According to r2SCAN+rVV10, monoclinic Al<sub>3</sub>YN<sub>4</sub> (Cm, No. 8) has a modulus of rigidity of 63 GPa and a modulus of elasticity of 167 GPa.